Calculated properties

delta-titanium nitride by PBEsol+DMFT -> largest lasting moment of a d shell in the paramagnet 0.086 μB, largest instantaneous moment of a d shell 1.426 μB, mass enhancement of the quasiparticles 1.183
Ni4CaO8 (R-3m), (0001)-plane biaxial strain: +1.5% by PBEsol+DMFT -> largest lasting moment of a d shell in the paramagnet 1.781 μB, largest instantaneous moment of a d shell 1.847 μB
TiHf4S6Se4 (P3m1) by PBEsol+DMFT -> largest lasting moment of a d shell in the paramagnet 0.021 μB, largest instantaneous moment of a d shell 1.432 μB
Ir4Ru (R-3m) by PBEsol+DMFT -> largest lasting moment of a d shell in the paramagnet 0.132 μB, largest instantaneous moment of a d shell 1.592 μB, mass enhancement of the quasiparticles 1.047
RuAl (P2_1/m), lattice parameters set to AlCu values by PBEsol+DMFT -> largest lasting moment of a d shell in the paramagnet 0.150 μB, largest instantaneous moment of a d shell 1.415 μB
Rh2LaSi2N (I4/mmm) by PBEsol+DMFT -> largest lasting moment of a d shell in the paramagnet 0.040 μB, largest instantaneous moment of a d shell 1.158 μB, mass enhancement of the quasiparticles 1.033
NbMoO4 (P-42_1m) by PBEsol+DMFT -> largest lasting moment of a d shell in the paramagnet 0.566 μB, largest instantaneous moment of a d shell 1.675 μB, mass enhancement of the quasiparticles 1.531
VMoS2Se2 (P3m1), under an applied pressure of 3 GPa by PBEsol+DMFT -> largest lasting moment of a d shell in the paramagnet 0.502 μB, largest instantaneous moment of a d shell 1.841 μB, mass enhancement of the quasiparticles 1.453